{"formula": "an O vacancy with added 2 F near the interface of Al-doped HfO2/SiO2 on Si(001)", "case": "0.5 Å into the amorphous SiO2 from interface 2, the first interface of SiO2 with HfO2", "xc": "HISS", "remark": "one site in one model; shallow levels aren't counted", "charge state stable for all Fermi levels in the Si band gap [e]": 0.00}
{"formula": "Si dangling bond (backed by three O) with B in place of the Si near the interface of SiO2 on Si(001) (model 2)", "case": "at a depth of 2.6 Å in amorphous SiO2 from interface 1", "xc": "HISS", "remark": "one site in one model; shallow levels aren't counted", "charge state stable for all Fermi levels in the Si band gap [e]": 0.00}
{"formula": "near-interface H interstitial in Si3N4/Si(111)", "case": "0.9 Å inside a-Si3N4 from interface 1, N coordination number 1 (q = +1) and 1 (q = -1)", "xc": "TASK", "remark": "one site in one model; shallow levels aren't counted", "charge state stable for all Fermi levels in the Si band gap [e]": 1}
{"formula": "N_Si–H complex near the Si(001)/HfO2 interface", "case": "1.8 Å inside the Si from interface 1, where its top (001) surface meets HfO2", "xc": "HISS", "remark": "one site in one model; shallow levels aren't counted; includes a wider rearrangement of the stack; its depth differs with its charge", "charge state stable for all Fermi levels in the Si band gap [e]": 0.00}